DFT results

trirutile zinc tantalate by DFT-PBEsol -> calculated Eg^dir 2.805 eV; vs measured: ZnTa2O6 (Pbcn): band gap = 4.36 eV
PbGeO2 in Cmc21, on the lattice of SnGeO2 by HSE06@PBE -> calculated Eg^dir 2.580 eV
Cd4SeTe3 in P3m1, +2% biaxial strain in the (0001) plane, other dimensions held by PW91 -> calculated Eg^dir 0.304 eV
ordered HgSe₀.₄Te₀.₆ in #160 by PBE0 -> calculated Eg^dir 0.166 eV